Simulation summary

formula, space group, case, functional, result
HfZr2O6, #5, "ε_[100] = -1.2%, uniaxial", PET-OMat-S (machine-learned potential), energy difference ΔE with respect to the unstrained lattice 0.347 meV per atom; uniaxial stress (tension positive) -0.351 GPa
Mn2FeCo, #123, "uniaxially strained by +2% along [001], zero transverse strain", MACE-MPA-0 (machine-learned potential), energy difference ΔE with respect to the unstrained lattice 3.099 meV per atom; uniaxial stress (tension positive) 4.127 GPa
chalcopyrite CuAlS2, I-42d, "+2% uniaxial strain along [001], other dimensions held", LDA, energy difference ΔE with respect to the unstrained lattice 2.855 meV per atom; uniaxial stress (tension positive) 2.542 GPa
FePtNi6, #63, "biaxial ε_∥ = +1.5%, (010) plane", EAM (force field), energy difference ΔE with respect to the unstrained lattice 5.155 meV per atom; ⟨σ_∥⟩ (tension positive) 4.851 GPa
Mg2InVO6, #9, "+3% (001) biaxial strain, out-of-plane dimension fixed", r²SCAN, energy difference ΔE with respect to the unstrained lattice 16.37 meV per atom; ⟨σ_∥⟩ (tension positive) 7.323 GPa
WSe2, -, "nanosheet, biaxially strained in plane by +1%", SevenNet-l3i5 (machine-learned potential), energy difference ΔE with respect to the unstrained lattice 2.765 meV per atom; average in-plane stress (tensile positive) 1.360 N/m
Sc4InN5, R-3m, "+2.4% biaxial strain in the (0001) plane, other dimensions held", PET-MAD-S 1.6+D3(BJ) (machine-learned potential), energy difference ΔE with respect to the unstrained lattice 19.99 meV per atom; ⟨σ_∥⟩ (tension positive) 11.05 GPa
cubic CdSe, #216, applied [001]–[110] shear of +0.75%, TPSS, energy difference ΔE with respect to the unstrained lattice 0.111 meV per atom; shear stress component 0.161 GPa